First-principles data

At the HSE06 level, a boron substitutional adjacent to an indium substitutional in diamond cubic Si in No. 227 (net spin 1 μB at charge -1 and 0 μB at charge -2) (remark: the pair isn't bound at some charges; such values missed their lab check) shows a reorganization energy in charge state -1, from the optimized geometry of charge state -2 of 0.14 eV, a Huang–Rhys factor on the q = -1 potential energy surface, starting from the q = -2 structure of 5.9, a 1D effective phonon energy ħΩ, charge -1, -1/-2 CCD of 23 meV, a reorganization energy in charge state -2, from the optimized geometry of charge state -1 of 0.17 eV, a Huang–Rhys factor on the q = -2 potential energy surface, starting from the q = -1 structure of 6.0 and a 1D effective phonon energy ħΩ, charge -2, -1/-2 CCD of 29 meV.
At the HSE06 level, a ruthenium dopant on a hafnium site in monoclinic HfO2 in No. 14 (net spin 3 μB at charge +1 and 2 μB at charge 0) (remark: such values missed their lab check) shows a reorganization energy in charge state +1, from the optimized geometry of charge state 0 of 0.78 eV, a Huang–Rhys factor on the q = +1 potential energy surface, starting from the q = 0 structure of 16, a 1D effective phonon energy ħΩ, charge +1, +1/0 CCD of 39 meV, a reorganization energy in charge state 0, from the optimized geometry of charge state +1 of 0.83 eV, a Huang–Rhys factor on the q = 0 potential energy surface, starting from the q = +1 structure of 17 and a 1D effective phonon energy ħΩ, charge 0, +1/0 CCD of 40 meV.
At the r²SCAN level, a boron dopant on a gallium site adjacent to a vacant gallium site in alpha-GaN (net spin 2 μB at charge -1 and 1 μB at charge -2) (remark: such values missed their lab check) shows a reorganization energy in charge state -1, from the optimized geometry of charge state -2 of 0.34 eV, a Huang–Rhys factor on the q = -1 potential energy surface, starting from the q = -2 structure of 7.5, a 1D effective phonon energy ħΩ, charge -1, -1/-2 CCD of 33 meV, a reorganization energy in charge state -2, from the optimized geometry of charge state -1 of 0.39 eV, a Huang–Rhys factor on the q = -2 potential energy surface, starting from the q = -1 structure of 8.2 and a 1D effective phonon energy ħΩ, charge -2, -1/-2 CCD of 38 meV.
According to HISS, a sulfur dopant on a nitrogen site in beta-Si3N4 (on the N site with 3 Si neighbours at a mean 1.73 Å, net spin 0 μB at charge +1 and 1 μB at charge 0) (remark: one charge is never the lowest (negative U); such values missed their lab check) has a reorganization energy in charge state +1, from the optimized geometry of charge state 0 of 2.87 eV.
According to HISS, a boron dopant on a carbon site in 4H-SiC in No. 186 (on the quasi-cubic site of C, net spin 2 μB at charge +1 and 1 μB at charge 0) (remark: such values missed their lab check) has a reorganization energy in charge state +1, from the optimized geometry of charge state 0 of 0.39 eV, a Huang–Rhys factor on the q = +1 potential energy surface, starting from the q = 0 structure of 5.7, a 1D effective phonon energy ħΩ, charge +1, +1/0 CCD of 61 meV, a reorganization energy in charge state 0, from the optimized geometry of charge state +1 of 0.49 eV, a Huang–Rhys factor on the q = 0 potential energy surface, starting from the q = +1 structure of 6.3 and a 1D effective phonon energy ħΩ, charge 0, +1/0 CCD of 72 meV.